Calculated properties

| crystal | case | method | remark | 0 K thermochemical threshold energy [eV] |
|---|---|---|---|---|
| the gas-phase dissociative ionization e⁻ + ZrCl3(NEt2) → ZrCl3 + NEt2⁺ (rearranged) + 2 e⁻ | - | B2GP-PLYP-D3(BJ)//ωB97X-D3(BJ) | not checked against measurements | 9.11 |
| reaction AsCl2(NCO)(g) + e⁻ → AsCl(NCO)⁻(g) + Cl(g) | - | PBE0-D3(BJ)//ωB97X-D3(BJ) | not checked against measurements | 1.43 |
| gas-phase dissociative ionization e⁻ + Ru(acac)2 → Ru(acac)⁺ + acac + 2 e⁻ | acac: acetylacetonato | r2SCAN-D4//ωB97X-D3(BJ) | not checked against measurements | 11.12 |
| gas-phase dissociative electron attachment e⁻ + CrO2H(OiPr) → Cr(O)H(OiPr) + O⁻ | - | B2GP-PLYP-D3(BJ)//ωB97X-D3(BJ) | not checked against measurements; the double hybrid and the other functionals disagree; spin-contaminated | 4.76 |
| gas-phase dissociative ionization e⁻ + Si(OMe)3(OiPr) → Si(OMe)2(OiPr) + OCH3⁺ (rearranged) + 2 e⁻ | - | PBE0-D3(BJ)//ωB97X-D3(BJ) | not checked against measurements | 12.39 |
| gas-phase dipolar dissociation e⁻ + InH3(C2H4) → InH3⁻ + C2H4⁺ + e⁻ | - | PBE0-D3(BJ)//ωB97X-D3(BJ) | not checked against measurements | 9.98 |
| gas-phase dissociative ionization e⁻ + GaMe(OiPr) → Ga(OiPr)⁺ + CH3 + 2 e⁻ | - | B2GP-PLYP-D3(BJ)//ωB97X-D3(BJ) | not checked against measurements | 9.71 |
| Y⁺ production in the gas phase through e⁻ + YO → Y⁺ + O + 2e⁻ | - | B2GP-PLYP-D3(BJ)//ωB97X-D3(BJ) | not checked against measurements; a ground state's spin is unsure | 13.34 |
| gas-phase ion-pair formation e⁻ + MoCpCl → MoCl⁺ + Cp⁻ + e⁻ | - | PBE0-D3(BJ)//ωB97X-D3(BJ) | not checked against measurements | 10.14 |
| gas-phase dissociative electron attachment e⁻ + Si(vinyl)F3 → Si(vinyl)F2 + F⁻ | - | B2GP-PLYP-D3(BJ)//ωB97X-D3(BJ) | not checked against measurements | 3.60 |
| the gas-phase dissociative ionization e⁻ + MoF5(NHMe) → MoF5⁺ + NHMe + 2 e⁻ | - | PBE0-D3(BJ)//ωB97X-D3(BJ) | not checked against measurements | 12.17 |
| reaction CFBr3(g) + e⁻ → CBr3⁻(g) + F(g) | - | ωB97M-V//ωB97X-D3(BJ) | not checked against measurements | 2.20 |
| ReO3⁺ + OH⁻ channel in the electron-impact ion-pair dissociation of gas-phase ReO3(OH) | - | r2SCAN-D4//ωB97X-D3(BJ) | not checked against measurements | 13.57 |
| gas-phase dissociative electron attachment e⁻ + LaMeCl2 → LaMeCl + Cl⁻ | - | ωB97M-V//ωB97X-D3(BJ) | not checked against measurements | 1.80 |
| e + SnHCl → Cl + SnH+ + 2e (dissociative ionization, gas phase) | - | CCSD(T)//ωB97X-D3(BJ) | not checked against measurements | 11.11 |
| SiO(g) + e⁻ → Si⁻(g) + O(g) | - | r2SCAN-D4//ωB97X-D3(BJ) | not checked against measurements | 6.52 |
| gas-phase dissociative ionization e⁻ + MgH(NHMe) → MgH + NHMe⁺ (rearranged) + 2 e⁻ | - | B2GP-PLYP-D3(BJ)//ωB97X-D3(BJ) | not checked against measurements | 9.15 |
| the gas-phase ion-pair formation e⁻ + Ru(iPrCp)2 → Ru(iPrCp)⁺ + iPrCp⁻ + e⁻ | - | r2SCAN-D4//ωB97X-D3(BJ) | not checked against measurements | 9.72 |
| gas-phase dissociative ionization e⁻ + TiCl(NMe2)2 → Ti(NMe2)2 + Cl⁺ + 2 e⁻ | - | B2GP-PLYP-D3(BJ)//ωB97X-D3(BJ) | not checked against measurements | 18.06 |
| the gas-phase dissociative ionization e⁻ + CuCl(C2H4) → Cu(C2H4)⁺ + Cl + 2 e⁻ | - | CCSD(T)//ωB97X-D3(BJ) | not checked against measurements | 11.12 |
| the gas-phase dissociative ionization e⁻ + Ga(O)Me → GaMe + O⁺ + 2 e⁻ | - | PBE0-D3(BJ)//ωB97X-D3(BJ) | not checked against measurements | 18.09 |
| gas-phase dissociative electron attachment e⁻ + CoCl2(NMe3) → CoCl(NMe3) + Cl⁻ | - | B2GP-PLYP-D3(BJ)//ωB97X-D3(BJ) | not checked against measurements; spin-contaminated | 0.02 |
| the gas-phase dissociative ionization e⁻ + MoOCl → MoO + Cl⁺ + 2 e⁻ | - | B2GP-PLYP-D3(BJ)//ωB97X-D3(BJ) | not checked against measurements | 17.68 |
| the gas-phase dissociative ionization e⁻ + CHF2CHF → C2HF3 + H⁺ + 2 e⁻ | parent molecule: 1,2,2-trifluoroethyl radical | PBE0-D3(BJ)//ωB97X-D3(BJ) | not checked against measurements | 15.50 |